{"compound": "interface of β-Al₀.₇₅In₀.₂₅GaO₃ with β-Al₁.₅In₀.₂₅Ga₀.₂₅O₃, strained to β-Ga₂O₃ (2̄01)", "method": "a dielectric-dependent hybrid+SOC", "remark": "this method failed a lab check: barrier for holes", "hole barrier from the first layer into the second [eV]": 0.238}
{"compound": "GaP0.5Sb0.5/MgSe on InP(110)", "method": "HSE06+SOC", "hole barrier from the first layer into the second [eV]": 2.194, "calculated first layer's gap [eV]": 0.937, "calculated second layer's gap [eV]": 3.533}
{"compound": "interface of ZnSeTe (Te fraction 0.25) with indium phosphide, strained to InP (110)", "method": "HSE06+SOC", "hole barrier from the first layer into the second [eV]": -0.062, "calculated first layer's gap [eV]": 1.716, "calculated second layer's gap [eV]": 1.384}
{"compound": "β-Al0.25In0.25Ga1.5O3/β-Ga2O3 on β-In0.25Ga1.75O3(010)", "method": "a dielectric-dependent hybrid+SOC", "remark": "this method failed a lab check: barrier for holes", "hole barrier from the first layer into the second [eV]": -0.013}